Calculated properties

Task: estimate the r2SCAN result for Ca₂CdSbBi in Cmc2₁ (lattice parameters set to Ca₂MgSbBi values).
Answer: average nearest-neighbour interatomic distance 3.029 Å and mean distance d_avg of the 4 nearest atoms from the Cd site 2.930 Å

Q: What does HSE06 give for Mn₂Ge in P6₃/mmc (remark: doubtful)?
A: The atomic volume is 16.6 Å³/atom.

Q: What does PBEsol give for ZnAlSbS in R3m?
A: The calculated energy band gap is 0.00 eV.

Task: estimate the PBEsol result for LaPd₂Al₃ in P6/mmm.
Answer: D(E) averaged from about 0.2 eV below to about 0.2 eV above EF 0.471 states/eV per atom, direction-averaged Drude plasma frequency 5.384 eV, basal-plane Drude plasma energy ħω_p 5.501 eV, Drude plasma energy ħω_p along the c axis 5.141 eV, ρ × λ (directional average) 11.81 10⁻¹⁶ Ω m² and basal-plane resistivity scaling figure of merit (ρ0λ) 10.72 10⁻¹⁶ Ω m²